## isolated Mo adatom on Cu(100) with 25% Ir in the top layer
RPBE results
remark: the same calculation in r2SCAN+rVV10 missed its lab check on metal adatoms; the adatom is metastable, as it's lower once it enters or rearranges the surface; functionals disagree on its spin; the added element's arrangement is assumed
adatom adsorption energy, E_ads = E(slab+atom) − E(slab) − E(atom): -3.406 eV

## CH3CH2CH2CH3 on the (111) surface of platinum
rev-vdW-DF2 results
ZPE change on adsorption: -0.05 eV
Bader charge on the adsorbate (net): 0.05 e
work function shift on adsorption at 1 adsorbate per 1.29 nm²: -0.46 eV
highest harmonic vibrational frequency of the adsorbate: 3006 cm-1

## gaseous Nb(NtBu)H3⁻, doublet, anion of: (tert-butylimido)trihydridoniobium
ωB97X-D3(BJ) results
minimum spin population (Hirshfeld) of a terminal hydrogen atom bound to the central niobium: 0.01
highest Hirshfeld spin population of any monatomic H ligand on the central Nb atom: 0.03

## clean tungsten (110) surface, reaction MoCl5 → MoCl4* + Cl* at a full inhibitor layer of C6H6 (bound by C6H6 → C6H5* + ½ H2; 2.7 per nm²), less one molecule per cell,, 1.48 nm² slab cell, gas phase at 10 Pa
transition-state theory on optB88-vdW//r²SCAN+rVV10 results
remark: not checked against measurements; from a constrained structure, not a true saddle; the product can fall back, so it assumes a further step that takes 1 s; with estimated vibrations
common logarithm of the net per-site reaction rate in s⁻¹ at 250 °C, competition from other reactions ignored: 1.4
common logarithm of the net per-site reaction rate in s⁻¹ at 400 °C, competition from other reactions ignored: 1.3
common logarithm of the net per-site reaction rate in s⁻¹ at 550 °C, competition from other reactions ignored: 1.2